Calculated properties

cluster of 2 niobium atoms on a bare (10-10)-oriented wurtzite ZnO substrate, most stable of the structures adsorbed flat by r²SCAN+rVV10 → shortest Nb-Nb distance in the cluster 2.55 Å, closest contact with a surface O atom 1.93 Å, q<sub>B</sub>(cluster) 2.26 e, Σm_Hirshfeld over the cluster atoms (spin only) 0.8 μB, cluster–substrate binding energy excluding the relaxation of the detached cluster (positive = bound) 6.63 eV